Fe$_2$PtPdSi$_2$ (iron platinum palladium silicide) (space group P4mm); PET-OMat-S (machine-learned potential); polycrystalline shear modulus in the Voigt-Reuss-Hill approximation 46.49 GPa; Young's modulus (Voigt–Reuss–Hill average) 128.6 GPa; elastic stiffness constant C$_{11}$ 231.3 GPa; elastic stiffness constant C$_{12}$ 173.6 GPa; elastic stiffness constant C$_{13}$ 141.9 GPa; elastic stiffness constant C$_{33}$ 271.4 GPa
intermetallic PtNi$_4$ (space group I4/m); PBEsol+SOC; mean density of states in a window of roughly ±0.4 eV centred on E$_F$ 1.532 states/eV per atom; maximum spin magnetic moment on a single atom 0.624 Bohr magnetons; highest atom-resolved orbital moment m$_L$ in absolute value 0.106 Bohr magnetons
intermetallic BaPtGaSn$_2$ (space group I4mm); MACE-MPA-0 (machine-learned potential); E$_{form}$ -0.70 eV atom⁻¹
B1 YN; vdW-DF-cx; E$_{form}$ -2.18 eV atom⁻¹; vs measured: formation enthalpy -71.5 kcal/mol (fcc, 298 K)